1. a-In-Zn-O (cation ratio In:Zn = 1:2), In atom (bonded to 6 O; 2.71 Å from the defect) at an O vacancy holding two H (charge +2; as one H on metal and a hydroxyl; the missing O was bonded to 2 In and 2 Zn; nearest metals Zn at 1.9 Å, In at 2.0 Å, In at 2.3 Å, Zn at 3.0 Å and Zn at 3.5 Å): DFT (r2SCAN) (remark: such values missed their lab check, which had only other elements; a learned potential made the glass) indium-115 quadrupolar coupling C_Q 91 MHz, electric field gradient asymmetry parameter 0.51
2. silicon (100)-(2×1) with a single fluorine on each dimer atom, etch step (*Si)GeF3 + *Si-F → *Si + *Si + GeF4(g) (GeF4 leaving, with a neighbour's F; once the site has reacted with 2 F2; Ge in place of the reacting Si atom), cell area 1.18 nm²: transition-state theory on rev-vdW-DF2//r2SCAN+rVV10 (remark: r2SCAN+rVV10 missed its lab check on barriers) log10(k/s⁻¹) for barrier crossing at 25 °C -23.9, log10(k/s⁻¹) for barrier crossing at 250 °C -7.8, log10(k/s⁻¹) for barrier crossing at 600 °C 0.8
3. H interstitial in amorphous In-Ga-Zn-O (In:Ga:Zn = 2:3:1), model 1 (174 atoms/cell): HSE06 (relaxed in HSE06) + transition-state theory with r2SCAN prefactors (remark: a learned potential made the glass; the activation energy is too high, to judge by measurements) log10 of the defect diffusion coefficient in cm²/s for charge state +1 at 100 °C -18.0, log10 of the defect diffusion coefficient in cm²/s for charge state +1 at 200 °C -14.3, log10 of the defect diffusion coefficient in cm²/s for charge state +1 at 300 °C -12.0, log10 of the defect diffusion coefficient in cm²/s for charge state +1 at 400 °C -10.4
4. densified vitreous SiO2, one H2 molecule, transition state at a single cell's bottleneck: centre to nearest atom of the empty glass 1.84 Å, ring composition 10 Si and 10 O, shortest guest–glass separation H···O 2.16 Å: r2SCAN+rVV10 (remark: the glass is a bond-switching model) highest harmonic frequency from the guest-only partial Hessian 4490 1/cm, 2nd highest guest harmonic frequency in the frozen-host approximation 900 1/cm, 3rd highest guest harmonic frequency in the frozen-host approximation 610 1/cm, 4th highest harmonic frequency of the guest (host atoms fixed) 450 1/cm, 5th highest harmonic frequency of the guest (host atoms fixed) 200 1/cm
5. hydroxylated monoclinic HfO2(-111) surface (2.3 terminal OH/nm², 2.3 bridging OH/nm²), Hf atom (in C4H11HfN2; bonded to 2 N and C, and to 2 O of the surface) of the adsorbed product of the step O-Hf(NMe2)3* → O-Hf(NMe2)(NMeCH2)* + HNMe2 (earlier: Hf(NMe2)4 binds at O-H and loses NMe2 as HNMe2), surface coverage 0.76 nm⁻²: r2SCAN on r2SCAN+rVV10 geometries (remark: the product may have lower forms) ground-state partial charge on Hf from Bader analysis 2.28 e, Bader atomic charge q(Hf) in the core-hole final state, hole charge counted 2.29 e, increase in the adsorbate's Bader electron population with the core hole (an overestimate of the charge transfer) 0.43
6. InGaZnO4 (amorphous, low density, 5.24 g/cm³), In atom (with a share of the trapped electrons; neighbours O at 2.10, 2.19, 2.34 and 2.63 Å; nearest metal Zn at 2.86 Å; 2.0 Å from the defect) at an O vacancy holding one H (charge -1; as H on metal; the missing O was bonded to 1 In, 2 Ga and 1 Zn; nearest metals Zn at 1.6 Å, In at 2.0 Å, Ga at 2.3 Å, In at 3.2 Å and Ga at 3.4 Å): DFT (r2SCAN) (remark: such values missed their lab check, which had only other elements; a learned potential made the glass; it may ionize in a larger cell; metals trap two of the electrons, and in HSE06 such forms are almost never as stable as charge +1; the sign means little, as η is near 1) indium-115 quadrupolar coupling C_Q -298 MHz, electric field gradient asymmetry parameter 0.93
7. bare bixbyite-type In2O3(111), reaction In* + 3 HCl(g) + PMe3(g) → In vacancy holding 3 H + InCl3(PMe3)(g) at a top In atom (originally bonded to 5 O), cell area 1.78 nm²: RPBE//r2SCAN+rVV10 (remark: not checked against measurements; the last uptake includes an O atom's return to its site) overall reaction energy, normalized per atom removed -2.64 eV
8. magnesium- and silicon-codoped wurtzite AlN, with 8.33% and 8.33% of cation sites occupied, respectively, (0001)-oriented film at +2% biaxial strain, single Al40Mg4Si4N48 special quasirandom structure, monodomain: DFT-PBEsol (remark: not checked against measurements) piezoelectric stress coefficient e33 2.01 C m⁻², piezoelectric stress coefficient e31 -0.52 C m⁻², piezoelectric stress coefficient e15 -0.21 C m⁻², e31,f -1.27 C m⁻²